DFT results

Si(111), with one CH3 on each top Si atom, one impact of a neutral 50 eV Ar atom, incident along the normal, on a line that passes 1.03 Å from H 2.3 Å above the top and 1.30 Å from H 2.3 Å above the top, slab at 0 K, depths below the host's highest atom, negative above it by r2SCAN molecular dynamics (remark: the slab is thin for this impact; one trajectory, not a mean) => projectile depth d(t = 27.5 fs) -1.23 Å, projectile depth d(t = 32.2 fs) -0.63 Å, projectile depth d(t = 54.1 fs) 1.87 Å, projectile depth d(t = 62.1 fs) 2.64 Å, projectile depth d(t = 88.6 fs) 3.27 Å, projectile depth d(t = 187.4 fs) 4.77 Å